InTe, sheet, two layers, turned 180°, Te over Te
functional: PBE+D3(BJ)
E_vac − E_VBM: 5.18 eV

ordered AlTe0.5Se0.5, sheet, 2L, θ = 180°, Se-over-hollow registry
functional: r2SCAN+D3(BJ)
remark: doubtful
E_vac − E_VBM: 5.34 eV

Bi2Se2Te, sheet, bilayer, 0° twist, Se atop Bi
functional: LDA
E_vac − E_VBM: 5.74 eV

MoTe2 (molybdenum telluride), sheet, bilayer, parallel stacking, Te over Te
functional: HSE06
E_vac − E_VBM: 5.19 eV

SnSSe, sheet, bilayer, 0° twist, Se atop S
functional: PBE0@PBE
remark: doubtful
E_vac − E_VBM: 7.23 eV

WTe2, sheet, two layers, parallel, Te over W
functional: PBEsol
remark: doubtful
E_vac − E_VBM: 4.70 eV

SnS2 (tin sulfide), sheet, bilayer, parallel stacking, S over S
functional: HSEsol
E_vac − E_VBM: 7.37 eV

CdCl2 (cadmium chloride), sheet, two monolayers stacked with a 180° twist, chlorine above chlorine
functional: r2SCAN
E_vac − E_VBM: 8.34 eV

Bi2Te2S, sheet, bilayer, 0° twist, Te atop S
functional: HSE06@PBE
E_vac − E_VBM: 5.43 eV

BiInSeTe2, sheet, two layers, parallel, Te over In
functional: PBE+D3(BJ)
remark: doubtful
E_vac − E_VBM: 5.43 eV

GaTe (gallium telluride), sheet, two monolayers stacked with a 180° twist, tellurium above tellurium
functional: HSE06@PBE
E_vac − E_VBM: 5.34 eV

CdI2 (cadmium iodide), sheet, bilayer, 0° twist, I atop Cd
functional: LDA
E_vac − E_VBM: 6.35 eV

BiSbSeTe2, sheet, two layers, parallel, Te over Se
functional: PBEsol+D3
remark: doubtful
E_vac − E_VBM: 4.75 eV

ScSbSe2Te, sheet, bilayer, 0° twist, Te atop Se
functional: PBE+D3(BJ)
remark: doubtful
E_vac − E_VBM: 3.92 eV

CdBr2 (cadmium bromide), sheet, bilayer, 0° twist, Br atop Cd
functional: rev-vdW-DF2
E_vac − E_VBM: 7.35 eV

SnZnTe2 (tin zinc telluride), sheet
functional: PBEsol+D3(BJ)
remark: doubtful
E_vac − E_VBM: 5.67 eV

BiSbSe3, sheet
functional: r2SCAN+rVV10
remark: doubtful
E_vac − E_VBM: 5.83 eV

PtSeTe, sheet, bilayer, 0° twist, Te atop Se
functional: HSEsol
remark: doubtful
E_vac − E_VBM: 5.93 eV

ZrSeTe, sheet, untwisted bilayer, Te facing a hollow of the other layer
functional: PBE
remark: doubtful: the smearing may have much effect on the result
E_vac − E_VBM: 5.27 eV

ordered In0.5Ga0.5O, sheet
functional: optB88-vdW
remark: doubtful
E_vac − E_VBM: 7.69 eV

GaSe (gallium selenide), sheet, untwisted bilayer, Se facing a hollow of the other layer
functional: revPBE+D3(BJ)
E_vac − E_VBM: 5.38 eV

ordered GaTe0.5Se0.5, sheet, bilayer, 0° twist, Te atop Se
functional: LDA
remark: doubtful
E_vac − E_VBM: 5.56 eV

WSTe, sheet, two layers, parallel, S over W
functional: HSE06
remark: doubtful
E_vac − E_VBM: 3.42 eV

SbGaSe2S, sheet, bilayer, parallel stacking, Se over Se
functional: LDA
remark: doubtful
E_vac − E_VBM: 5.31 eV